DFT results

MgHgSi2P4 [I-4]; r²SCAN+rVV10; magnetic moment: 0.00 μB per atom
monoclinic Al₂S₂Se₂Zn [C2]; r²SCAN+rVV10; calculated band gap: 3.01 eV
Ruddlesden-Popper barium orthoplumbate [I4/mmm]; r²SCAN; density: 7.29 g/cm³; energy above competing phases: -23 meV/atom; cohesive energy: 4.82 eV/atom; vs measured: density 7.34 g/cm³ (tetragonal)
monoclinic AsCu₃SSe₃ [Cm]; r²SCAN; formation energy: -0.22 eV per atom
monoclinic Pd₈AuTe₂ (palladium gold telluride) [C2/m]; r²SCAN; formation energy: -0.22 eV per atom
hexagonal BGe₂Ni₆ [P-62m]; r²SCAN; shear modulus: 75 GPa; Young's modulus: 201 GPa
hexagonal InGa₃Te₄ (indium gallium telluride) [P6₃mc], temperature: 600, bands: hse06, doping: 19; Boltzmann transport at a constant relaxation time (r²SCAN's bands fitted to HSE06's, with spin-orbit coupling); Seebeck coefficient with 10¹⁹ holes per cm³ at 600 K from the bands alone: 265 μV/K; conductivity mass with 10¹⁹ holes per cm³ at 600 K: 0.30 mₑ; complexity factor with 10¹⁹ holes per cm³ at 600 K: 1.4; peak power factor with holes at 600 K for 10 fs: 8.6 μW/(cm K²); peak power factor with holes at 600 K for 10 fs along the best axis: 17.6 μW/(cm K²); ratio of the best axis's peak power factor with holes at 600 K to the worst axis's at that doping: 4.3
Mg2CdSe3 [Cc], carriers: holes; HSE; hole mass in HSE06, in the lightest direction: 0.95 mₑ; hole mass in HSE06, in the heaviest direction: 1.29 mₑ; assured density-of-states mass of the holes in HSE06: 1.49 mₑ; complexity factor of the holes in HSE06: 1.5; assured complexity factor of the holes in HSE06: 1.5; least vertical distance from the holes' band to the next, near its edge, in HSE06: 0.01 eV
monoclinic CuMg₂InSe₄ (copper magnesium indium selenide) [Cm]; Boltzmann equation in r²SCAN; share of the lattice thermal conductivity that is tunnelling between modes at 300 K by the Boltzmann equation in r2SCAN: 2.63 %; ratio of the best direction's lattice thermal conductivity to the worst's at 300 K by the Boltzmann equation in r2SCAN: 1.38; lattice thermal conductivity in its worst direction at 300 K by the Boltzmann equation in r2SCAN: 3.20 W/(m K); mean width of the phonons, as a share of their frequency, at 300 K by the Boltzmann equation in r2SCAN: 2.47 %; mean lattice thermal conductivity in r2SCAN at 300 K: 3.8 W/(m K)
MgGa2Te4 [I-4], temperature: 300; Boltzmann equation in PET-MAD, on a structure that the potential relaxed and DFT didn't; mean lattice thermal conductivity at 300 K by the Boltzmann equation in a learned potential: 4.74 W/(m K); lattice thermal conductivity in its best direction at 300 K by the Boltzmann equation in a learned potential: 5.90 W/(m K); lattice thermal conductivity in its worst direction at 300 K by the Boltzmann equation in a learned potential: 4.16 W/(m K); ratio of the best direction's lattice thermal conductivity to the worst's at 300 K by the Boltzmann equation in a learned potential: 1.42; mean lattice thermal conductivity with one isotope of each element at 300 K by the Boltzmann equation in a learned potential: 4.85 W/(m K); mean width of the phonons, as a share of their frequency, at 300 K by the Boltzmann equation in a learned potential: 0.80 %
tetragonal La₂Pd₄GaGe₃ (lanthanum palladium gallium germanide) [P-4m2]; r²SCAN; density: 8.46 g/cm³; energy above competing phases: -6 meV/atom; cohesive energy: 4.77 eV/atom; states at Fermi level: 0.56 per eV per atom
orthorhombic intermetallic HfZr₂Zn [Cmcm]; r²SCAN; bulk modulus: 104 GPa
orthorhombic lanthanum scandate; PBEsol, with the gap widened to HSE06's; electronic permittivity with the gap widened to HSE06's: 4.3; static permittivity with the gap widened to HSE06's: 33.8
tetragonal N₄OTi₅ [I4/m]; a learned potential, harmonic, on a structure that the potential relaxed and DFT didn't; lowest optical phonon at Γ (negative if imaginary) by a learned potential: 205 cm⁻¹; highest phonon at Γ without the LO shift by a learned potential: 619 cm⁻¹; lowest phonon among the waves that double the cell (negative if imaginary) by a learned potential: 167 cm⁻¹; most imaginary phonon (negative, or 0 if there is none) by a learned potential: 0 cm⁻¹; top of the phonon spectrum by a learned potential: 631 cm⁻¹; mean phonon frequency by a learned potential: 391 cm⁻¹
Sr2AlSbO6 [I4/m], (121) surface; r²SCAN+rVV10; surface energy: 1.71 J/m²
triclinic Cu₂Se₂SnTe₂Zn [P1], (010) surface plane; r²SCAN; surface energy: 0.40 J/m²
Al3BN4 [P1], no spin; HSE; calculated band gap: 4.59 eV
monoclinic MnNa₆Ni₃O₁₂Sb₂ [P2]; r²SCAN+U; shear modulus: 71 GPa; Young's modulus: 176 GPa
olivine-type Ca₂Se₄Si; AMSET without the carriers' screening of phonons (r²SCAN's bands fitted to HSE06's, with spin-orbit coupling); mobility of holes at 600 K by AMSET: 2 cm²/(V s); peak power factor with holes at 600 K by AMSET: 2.5 μW/(cm K²); Seebeck coefficient with 10¹⁹ holes per cm³ at 600 K by AMSET: 487 μV/K; peak figure of merit with holes at 600 K for an assumed lattice: 0.14; mobility of holes at 600 K by AMSET along the second-best axis: 1 cm²/(V s); rate at which polar phonons scatter holes in the pure crystal at 600 K: 458.4 per ps
monoclinic CN₄Ti₅ [C2/m], (101) surface plane; r²SCAN; surface energy: 1.59 J/m²
tetragonal intermetallic Tb₂Mg [I4/mmm], (103) surface plane; r²SCAN; work function: 3.48 eV
cubic K₂LiCuF₆ (potassium lithium copper fluoride) [Fm-3m], temperature: 300; Boltzmann equation in the hybrid HSE06; mean width of the phonons, as a share of their frequency, at 300 K by the Boltzmann equation in HSE06: 11.91 %
Mn7ZnN2 [P4/mmm]; r²SCAN; magnetic moment: 1.15 μB per atom
hexagonal intermetallic ZrNbNi₆ [P-6m2]; r²SCAN; resistivity at 300 K of a square wire 8 nm wide in r2SCAN, with any correction for spin-orbit coupling: 43.4 μΩ cm; Drude lifetime of the electrons at 300 K in r2SCAN, with any correction for spin-orbit coupling: 16.8 fs; phonon-limited resistivity at 77 K by Ziman's formula in r2SCAN, with any correction for spin-orbit coupling: 4.22 μΩ cm; plasma energy in r2SCAN, with any correction for spin-orbit coupling: 2.96 eV; rise of the phonon-limited resistivity with temperature at 300 K: 0.374 % per K; ratio of the highest to the lowest resistivity by direction in r2SCAN, with any correction for spin-orbit coupling: 1.48
CdSiP2 [I-42d]; Boltzmann equation in r²SCAN+rVV10; share of the lattice thermal conductivity that is tunnelling between modes at 300 K by the Boltzmann equation in r2SCAN: 0.73 %; ratio of the best direction's lattice thermal conductivity to the worst's at 300 K by the Boltzmann equation in r2SCAN: 1.10; lattice thermal conductivity in its worst direction at 300 K by the Boltzmann equation in r2SCAN: 12.07 W/(m K); mean width of the phonons, as a share of their frequency, at 300 K by the Boltzmann equation in r2SCAN: 0.82 %; mean lattice thermal conductivity in r2SCAN with dispersion forces at 300 K: 12.8 W/(m K); vs measured: thermal conductivity 13.6 W/(m K) (chalcopyrite, single crystal)
orthorhombic aluminum fluoride [Cmcm]; r²SCAN; lattice thermal conductivity in its best direction at 300 K by the Boltzmann equation in r2SCAN: 13.92 W/(m K)
chalcopyrite As₂BeGe; DD-RSH-CAM with spin-orbit coupling; calculated excess of the least direct gap over the band gap by DD-RSH-CAM: 0.38 eV
BeFe2O4 [Pnma]; Boltzmann equation in r²SCAN+U (remark: without scattering by spins); ratio of the best direction's lattice thermal conductivity to the worst's at 300 K by the Boltzmann equation in r2SCAN+U: 1.55; lattice thermal conductivity in its worst direction at 300 K by the Boltzmann equation in r2SCAN+U: 8.14 W/(m K); mean lattice thermal conductivity at 300 K by the Boltzmann equation in r2SCAN+U: 10.71 W/(m K)
Ti2AlB2 [Cmmm]; r²SCAN; shear modulus: 159 GPa; Young's modulus: 368 GPa
tetragonal HgSb₂Si [I-42d]; r²SCAN+rVV10; formation energy: 0.13 eV per atom
orthorhombic intermetallic Zr₂Ni₂Cu [Immm], (013) surface plane, NM calculation; r²SCAN; surface energy: 2.00 J/m²
tetragonal intermetallic YZn₁₂ [I4/mmm]; r²SCAN; formation energy: -0.21 eV per atom